DFT results

Compound & Space group & Method & Remark & Total magnetic moment per atom [μB/atom] \\
\hline
tetragonal Co$_{6}$Rh$_{4}$Pd$_{9}$Sn & P4/mmm, No. 123 & r²SCAN & the magnetic order is undecided & 0.00 \\